| compound | symmetry | case | method | remark | result |
|---|---|---|---|---|---|
| a-InZnO (In:Zn = 1:3) | - | O atom (neighbours Zn at 1.84 Å (which has 3 O), Zn at 1.94 Å (4 O), Zn at 1.96 Å (4 O), Zn at 2.24 Å (4 O); 3.4 Å from the defect) at an O vacancy holding one H (charge +1; as H on metal; the missing O was bonded to 4 Zn; nearest metals Zn at 1.9 Å, Zn at 2.0 Å, Zn at 2.1 Å, Zn at 2.7 Å and Zn at 3.4 Å) | LAK ΔSCF on r2SCAN geometries | not checked against measurements; a learned potential made the glass; without the cell's charged background, about 0.2 eV higher per unit of positive charge | O 1s XPS binding energy shift vs. the mean over O atoms in the defect-free film 0.38 eV |
| reaction Si2H6* → 2 SiH3* on Si-terminated tetragonal MoSi2(112) precovered with 1.8 C6H6 per nm² | - | 1.65 nm² cell | optB88-vdW//rev-vdW-DF2 | the same calculation in rev-vdW-DF2 missed its lab check on clean surfaces' barriers | activation barrier relative to the adsorbed reactant 1.06 eV; apparent activation energy relative to the gas-phase reactant 0.43 eV |
| ordered Hf₀.₅Zr₀.₅O₂ | Pc | magnesium-vacancy pair (Mg_Hf–V_O), polar orthorhombic phase, Hf and Zr in alternate (001) planes, charge -1, spin 1/2, on the O site with 2 Hf and 1 Zr at a mean 2.11 Å, about C1 symmetry, nucleus: Hf with 6 O at 2.01 to 2.23 Å, 3.58 Å from the atom with the most spin | DD-PBE0 on HSE06 geometries | the isotropic part lacks core polarization | isotropic component of the ¹⁷⁷Hf hyperfine tensor 80.9 MHz; ¹⁷⁷Hf dipolar HFC A_dip (A∥ = A_iso + 2A_dip) 9.45 MHz |
| SiH2CH3 adsorbed on Si-terminated PtSi(011) (axes b < a < c) precovered with 3.8 CH2CHCH2 per nm² | - | 1.58 nm² cell | RPBE//rev-vdW-DF2 | the same calculation in rev-vdW-DF2 missed its lab check on clean surfaces | formation energy referenced to gas-phase CH₄, SiH₄ and H₂ 0.45 eV; ΔΔE_ads vs. clean surface (positive = weaker binding) 0.68 eV |